compound; space group; system; method; remark; WF [eV]
Cr₂W; -; (001) film, t ≈ 13 Å, outermost Cr atoms replaced with V; DFT (LDA); -; 3.94
AuYbSb; -; (10-10) film, thickness: approx. 8 Å; DFT (LDA); -; 4.65
In₃Ti₃Sc; P6₃/m; (0001) surface plane, 7.0 Å thick film; HISS; -; 4.33
Ga₂PdRu; -; (110) film, t ≈ 9 Å, outermost Ga atoms replaced with In; DFT-PBEsol; -; 4.41
AgY₅; P4/mmm; (110) surface plane, 7.5 Å thick film; HSEsol; -; 2.84
Au3Ge2; P-1; (010) surface, 10.5 Å film; DFT-PBEsol; -; 4.62
InZn₂Ba₄; R3̄m; (0001) surface plane, 9.3 Å thick film; DFT-r2SCAN; -; 2.18
V₂TiC₂; R3̄m; (112̄0) surface plane, 7.3 Å thick film; DFT-PBEsol; -; 3.67
W₅Nb₂; R3̄m; (0001) surface plane, 12.9 Å thick film; optB88-vdW; -; 4.39
Sn₄Rh; Ccce; (110) surface plane, 8.3 Å thick film; DFT (LDA); -; 4.48
RuCo6; R-3; (10-11) surface, 12.4 Å film; DFT-HSE06; -; 4.38
Sc₂GeTe; R3m; (112̄0) surface plane, 9.9 Å thick film; DFT-r2SCAN; -; 3.96
Zn₂Pt₃Ti₂; R3̄m; (0001) surface plane, 13.2 Å thick film; OFR2; -; 4.43
Sc4RhGa3; -; (110) film, about 9 Å thick, with Sn for the outermost Ga; HSE12s; -; 4.20
In₃Zr₃Sc; P6₃/m; (0001) surface plane, 4.9 Å thick film; DFT-PBEsol; -; 4.13
PtCo₂Rh; I4̄m2; (100) surface plane, 3.7 Å thick film; r²SCAN+rVV10; -; 4.86
Au₄Nb; I4/mmm; (101) surface plane, 11.4 Å thick film; DFT-r2SCAN; -; 4.79
Al₂Ru₃Ta; P4/mmm; (110) surface plane, 6.5 Å thick film; DFT-r2SCAN; -; 4.76
Nb₂TiSnS₈; C2; sheet, 1L; HSE06+D3(BJ); -; 5.51
SiBiTe3; -; Ge substituting for Bi in a sheet, 1 in 6; DFT-PBEsol; doubtful; 5.06
Pd₅V₄; I4/mmm; (001) surface plane, 7.4 Å thick film; MVS; -; 4.32
MnMoTa₂; P4/mmm; (110) surface plane, 11.0 Å thick film; DFT-HSE06; -; 4.70
Zr4AuGa; P4/mcc; (101) surface, 6.3 Å film; DFT-r2SCAN; -; 3.64
Sn₂NbHfS₈; -; neutral V_S (site 5 of 8) in a sheet, supercell of 36 atoms; DFT-r2SCAN; doubtful; 5.48